{"compound": "methylated a-SiO2 slab modeling SiOCH, bearing 2.8 Si-CH3 groups and 1.4 OH groups per nm²", "system": "reaction Ru(tmm)(CO)3 → Ru(tmm)(CO)2* + CO (Ru(tmm)(CO)3 = tricarbonyl(trimethylenemethane)ruthenium) at a full inhibitor layer of octylphosphonic acid (bound by OctPO3H2 + OH* → PC8H18O3* + H2O; 0.7 per nm²), 1.45 nm² cell", "method": "ωB97M-V//r²SCAN+rVV10", "remark": "not checked against measurements; a spectator ligand has slipped on or left its metal; from a constrained structure, not a true saddle; one patch of a glass that a learned potential made; the constraint may raise the top; the slab may have a lower form; the true top may be higher", "transition-state energy (relative to the separated reactants) [eV]": 1.47, "activation barrier (from the adsorbed state) [eV]": 2.17, "shift of the transition-state energy by the inhibitor (inhibited less uninhibited surface, each at its best site) [eV]": 0.36}
{"compound": "Hf0.5Zr0.5O2 (polar orthorhombic Pca2₁) doped with Mg on 3.12% of the cation sublattice and charge-balanced by vacancies on 1.56% of O sites", "system": "stress-free, one quasi-random Zr16Hf15MgO63 cell, single domain, axis 1 the long one and 3 along the polarization as counted from fluorite", "method": "HSE06", "remark": "not checked against measurements", "piezoelectric constant e33 [C/m²]": -1.19, "piezoelectric constant e31 [C/m²]": -1.78, "piezoelectric constant e32 [C/m²]": -1.54, "piezoelectric constant e15 [C/m²]": -0.30, "piezoelectric constant e24 [C/m²]": 0.57}
{"compound": "a-Si3N4 with 4.3 NH2/nm² and 4.3 NH/nm²", "system": "bis(tert-butylimido)bis(dimethylamido)molybdenum adsorbed on a full inhibitor layer of acetic acid (bound by AcOH + NH2* → C2H3O2* + NH3; 4.3 per nm²), 1.16 nm² cell", "method": "transition-state theory on rev-vdW-DF2//r²SCAN+rVV10", "remark": "not checked against measurements; crowded by its periodic images; one patch of a glass that a learned potential made; the slab has a lower form; with estimated vibrations", "Arrhenius activation energy of molecular desorption (250 °C) [eV]": 0.70, "log10 of the rate constant of molecular desorption in s⁻¹ (150 °C)": 11.4, "log10 of the rate constant of molecular desorption in s⁻¹ (250 °C)": 13.0}
{"compound": "aqueous cleavage of the Ge-Ge bond of GeH3-GeH3 (a cluster model of germanium) by OH⁻", "system": "3 further explicit waters, etchant at 1 mol/L, direct path with no adduct", "method": "DLPNO-CCSD(T)/CBS//B3LYP-D4 plus ωB97M-V/SMD solvation", "remark": "this method missed its lab check; the change with temperature is unreliable; ωB97M-V's barriers for Ge and SiGe are far above those from measured etch rates", "log10 of the Eyring rate per bond in s⁻¹ (80 °C, 1 mol/L of etchant)": -4.0}
{"compound": "gaseous Ge(vinyl)2", "system": "name: divinylgermanium", "method": "ωB97M-V//ωB97X-D3(BJ)", "Ge 4p share of the orbital emptied by vertical ionization [%]": 48, "Ge 4s share of the orbital emptied by vertical ionization [%]": 21, "C 2p share of the orbital emptied by vertical ionization [%]": 17, "H 1s share of the orbital emptied by vertical ionization [%]": 8, "root-mean-square radius of the orbital emptied by vertical ionization [Å]": 1.8}
{"compound": "cluster of 6 W atoms on W(110)", "system": "unreacted with the surface", "method": "RPBE", "remark": "the same calculation in r2SCAN+rVV10 missed its lab check", "energy of the heaped or upright form less the flat-lying form [eV]": 1.69}
{"compound": "amorphous 5:1:3 indium-gallium-zinc oxide", "system": "O atom (bonded to 4 In at 2.06 to 2.23 Å), defect-free, quenched sample 3", "method": "r²SCAN", "remark": "such values missed their lab check; a learned potential made the glass", "quadrupole coupling C_Q of ¹⁷O [MHz]": 1.73, "field-gradient asymmetry η": 0.44}
{"compound": "a-Al2O3 (7.2 OH/nm²)", "system": "reaction C3H7Cl2OSi* + H* → C3H8Cl2OSi at a full inhibitor layer of trichloro(propyl)silane (bound by Si(nPr)Cl3 + H* → SiC3H7Cl2* + HCl; 2.7 per nm²), 1.11 nm² cell", "method": "transition-state theory on r²SCAN+rVV10", "remark": "this method missed its lab check on layers' densities and losses; one patch of a glass that a learned potential made; the loss may only thin the layer; the slab has a lower form", "log10 of the net rate per site in s⁻¹, ignoring competing reactions (150 °C)": -1.3, "log10 of the net rate per site in s⁻¹, ignoring competing reactions (250 °C)": 2.5, "log10 of the net rate per site in s⁻¹, ignoring competing reactions (350 °C)": 5.0, "log10 of the net rate per site in s⁻¹, ignoring competing reactions (450 °C)": 6.8}
{"compound": "an extra Al atom in amorphous Si4O5N2", "system": "charge 0, mean over cells", "method": "HSE06 on r²SCAN geometries", "remark": "not checked against measurements; a learned potential made the glass; charge or spin leaves the guest in some cells; a lower path may be missing", "barrier to migrate 10 Å from its lowest site [eV]": 3.61}
{"compound": "amorphous In-Ga-Zn oxide (In:Ga:Zn = 1:3:6)", "system": "O atom (of a hydroxyl; neighbours Ga at 1.89 Å (which has 3 O), Ga at 1.95 Å (4 O); H at 0.988 Å; 0.99 Å from the defect) at an O vacancy holding two H (charge +2; as one H on metal and a hydroxyl; the missing O was bonded to 1 Ga and 3 Zn; nearest metals Ga at 1.7 Å, Zn at 2.0 Å, Zn at 2.1 Å, Zn at 2.4 Å and Ga at 3.3 Å)", "method": "r²SCAN", "remark": "not checked against measurements; a learned potential made the glass; includes a lasting rearrangement of the glass; without the cell's charged background, about 0.2 eV higher per unit of positive charge; with the core hole its sign may differ", "initial-state O 1s binding-energy shift (relative to its element's mean in the defect-free film) [eV]": 1.17, "initial-state O 1s binding-energy shift (relative to the same atom without the defect) [eV]": 0.55}
{"compound": "CrB-type YSi", "method": "LAK", "remark": "not checked against measurements", "product ρλ of resistivity and mean free path (constant mean free path, along a) [×10⁻¹⁶ Ω m²]": 59.2, "product ρλ of resistivity and mean free path (constant mean free path, along b) [×10⁻¹⁶ Ω m²]": 33.7, "product ρλ of resistivity and mean free path (constant mean free path, along c) [×10⁻¹⁶ Ω m²]": 8.25, "product ρλ of resistivity and mean free path (constant mean free path, averaged over directions) [×10⁻¹⁶ Ω m²]": 17.9}
{"compound": "low-density amorphous InGaZnO4 (4.75 g/cm³)", "system": "Zn atom (bonded to 4 O; 3.36 Å from the defect) at an O vacancy holding one H (charge -1; as H on metal; the missing O was bonded to 2 In and 1 Ga; nearest metals Ga at 1.9 Å, In at 2.0 Å, In at 2.2 Å, Zn at 3.3 Å and Zn at 3.4 Å)", "method": "LAK on r²SCAN geometries", "remark": "such values missed their lab check; a learned potential made the glass; the structure isn't a minimum in HSE06; metals trap two of the electrons, and in HSE06 such forms are almost never as stable as charge +1", "quadrupole coupling C_Q of ⁶⁷Zn [MHz]": 20.9}
{"compound": "hexagonal TaN", "space_group": "P-6m2", "system": "B bound to the N vacancy", "method": "PBEsol on rescaled r²SCAN geometries", "remark": "not checked against measurements", "log10 of the vacancies per host atom needed to trap half of the B (100 °C)": -95.4, "log10 of the vacancies per host atom needed to trap half of the B (400 °C)": -53.0, "log10 of the vacancies per host atom needed to trap half of the B (800 °C)": -33.3}
{"compound": "cyclo[CH2CH2CH2CH2CH2CH2CHCH]* on Al-terminated θ-CuAl2(001)", "method": "rev-vdW-DF2", "remark": "this method missed its lab check", "adsorption energy (negative if bound) [eV]": -1.20, "formation energy (against CH4(g) and H2(g)) [eV]": 5.66}
{"compound": "reaction tmm* → CH2CCH2* + CH2* on Cu(111)", "system": "tmm: trimethylenemethane", "method": "harmonic transition-state theory on rev-vdW-DF2", "remark": "this method missed its lab check on barriers; the saddle has no imaginary mode on a rigid slab", "log10 of the forward rate constant in s⁻¹ (200 °C)": -7.5, "log10 of the forward rate constant in s⁻¹ (300 °C)": -3.9, "log10 of the forward rate constant in s⁻¹ (400 °C)": -1.4, "log10 of the backward rate constant in s⁻¹ (300 °C, per site at unit coverages)": 10.4}
{"compound": "the gas-phase dissociative electron attachment e⁻ + 1,4-C6H4F2 → C6H4F⁻ (SMILES Fc1cc[c]cc1) + F", "system": "parent molecule: 1,4-difluorobenzene", "method": "ωB97M-V//ωB97X-D3(BJ)", "remark": "not checked against measurements", "thermochemical threshold energy at 0 K [eV]": 4.17}
{"compound": "cubic In2O3", "system": "N dopant on an O site (N_O), charge +3, 2 unpaired electrons, N relaxed off the site, no free-carrier scattering", "method": "HSE06 (partly with r²SCAN force constants) + T-matrix and Boltzmann transport", "remark": "the same calculation in r2SCAN missed its lab check on dopants that give free carriers; the defect's scattering is probably a little low; leaves out scattering by the defect's spin or reorientation; rough, as an atom is too loosely held to be harmonic", "lattice thermal conductivity at 300 K (1e17 defects/cm³) [W/(m K)]": 12.7, "lattice thermal conductivity at 300 K (1e18 defects/cm³) [W/(m K)]": 12.6, "lattice thermal conductivity at 300 K (1e19 defects/cm³) [W/(m K)]": 11.8, "lattice thermal conductivity at 300 K (1e20 defects/cm³) [W/(m K)]": 8.27}
{"compound": "beta-Ga2O3", "system": "Li dopant on a Ga site (Li_Ga), tetrahedral Ga site, charge -2, no free-carrier scattering, 1e20 defects/cm³", "method": "HSE06 (partly with r²SCAN force constants) + T-matrix and Boltzmann transport", "remark": "the same calculation in r2SCAN missed its lab check on dopants that give free carriers; the defect's scattering is probably a little low; the change in the bonds probably reaches beyond the atoms calculated", "mean phonon-defect scattering rate from the force-constant change alone (1.5 THz) [ns⁻¹]": 1.7, "mean phonon-defect scattering rate from the force-constant change alone (2 THz) [ns⁻¹]": 7.6, "mean phonon-defect scattering rate from the force-constant change alone (3 THz) [ns⁻¹]": 43, "mean phonon-defect scattering rate from the force-constant change alone (4 THz) [ns⁻¹]": 96, "mean phonon-defect scattering rate from the force-constant change alone (6 THz) [ns⁻¹]": 99}
{"compound": "reaction Mo((CH3)3CN)2(N(CH3)2)2(g) + 6 (CH3)3CNH2(g) → Mo(s) + 12 CH3CH2CH3(g) + 5 N2(g)", "method": "optB88-vdW//rev-vdW-DF2", "remark": "this method missed its lab check, putting depositions too far uphill", "electronic reaction energy [eV]": -1.96, "reaction free energy with each gas at 1 bar (200 °C) [eV]": -10.10, "reaction free energy with each gas at 1 bar (300 °C) [eV]": -11.63, "reaction free energy with each gas at 1 bar (400 °C) [eV]": -13.13}
{"compound": "amorphous 1:3:2 indium-gallium-zinc oxide", "system": "Zn atom (bonded to 4 O; 3.35 Å from the defect) at interstitial H (charge -1; as a hydroxyl; nearest metals Ga at 2.5 Å, Zn at 2.5 Å, Ga at 2.6 Å, In at 3.0 Å and Zn at 3.4 Å)", "method": "LAK on r²SCAN geometries", "remark": "such values missed their lab check; a learned potential made the glass; metals trap two of the electrons, and in HSE06 such forms are almost never as stable as charge +1", "quadrupole coupling C_Q of ⁶⁷Zn [MHz]": -9.1}
{"compound": "aqueous [Pd(C2H3O2)(H2O)3]⁺ ion", "system": "square planar, singlet, ligand bound by 1 carboxyl O; ligand, in any protonation state: acetate", "method": "B3LYP-D4/C-PCM with 12 explicit outer waters", "mean bond length from Pd to the ligand's carboxyl O [Å]": 2.030, "mean bond length from Pd to water [Å]": 2.040, "number of hydrogen bonds donated to the outer waters": 5, "number of hydrogen bonds accepted from the outer waters": 3}
{"compound": "polar orthorhombic (Pca21) Hf0.5Zr0.5O2 with Ce on 6.25% of the cation sites", "system": "(001) film at -2% biaxial strain, one quasi-random Hf15Zr15Ce2O64 cell, uniform polarization reversal with the polar and spacer layers swapping roles", "method": "r²SCAN", "remark": "not checked against measurements", "switching barrier [meV per formula unit]": 52.3, "energy of the reversed state relative to the start, with the dopants left in place [meV per formula unit]": -0.5, "spontaneous polarization (half the charge switched along c) [μC/cm²]": 55.8}
{"compound": "untwisted double-layer MoS2 with staggered AbA BcB stacking order", "system": "under a vertical pressure of 0.5 GPa, sites lettered from the bottom, anions in capitals", "method": "HSE06 on r²SCAN+rVV10 geometries", "remark": "not checked against measurements", "calculated band gap [eV]": 1.66}
{"compound": "(2×1)-reconstructed Si(100) carrying one H on every dimer atom", "system": "etch step (*Si)2(*SiH)SiF + HF(g) + HF(g) → (*Si)(*SiH)SiF2 + *SiH + HF(g) (HF breaking the Si-Si back bond, with a second HF as the proton's relay), 1.18 nm² cell", "method": "RPBE//r²SCAN+rVV10", "remark": "not checked against measurements", "co-adsorption energy of both molecules before reaction (negative if bound) [eV]": -0.21, "reaction energy (from the separated reactants to the separated products) [eV]": -0.33, "reaction energy (from the separated reactants to the adsorbed products, before desorption) [eV]": -0.35, "desorption energy of the gaseous product [eV]": 0.02}